## magnesiochromite (MgCr2O4), (310) facet
r²SCAN results
remark: may be polar
surface energy γ: 2.04 J/m^2

## ThMnCo4 [P-6m2], (21-30) surface
r²SCAN results
surface energy γ: 1.94 J/m^2

## CrN2 [No. 194], (0001) facet, NM calculation
r²SCAN results
remark: may be polar
surface energy γ: 2.91 J/m^2

## Pd2InO4 [No. 88], (211) facet
r2SCAN+rVV10 results
surface energy γ: 1.75 J/m^2

## Y2MnIr3 [P63/mmc], (11-23) surface
r²SCAN results
surface energy γ: 1.93 J/m^2

## orthorhombic perovskite SmFeO3, (100) facet
r²SCAN results
surface energy γ: 1.26 J/m^2

## Ti3TaGa2N2 [No. 156], (10-10) facet
r²SCAN results
surface energy γ: 1.75 J/m^2

## Sc2Zn [No. 63], (011) facet
r²SCAN results
surface energy γ: 1.47 J/m^2

## TiTa2C3 [No. 71], (103) facet
r²SCAN results
surface energy γ: 1.79 J/m^2

## Li2SnGeS4 [I-42m], (101) surface
r²SCAN results
surface energy γ: 0.28 J/m^2

## Na2Se [No. 194], (10-13) facet
r²SCAN results
remark: perhaps lowered by a distortion
surface energy γ: 0.37 J/m^2

## β′-Mg9Si5, (11-23) facet
r²SCAN results
surface energy γ: 0.87 J/m^2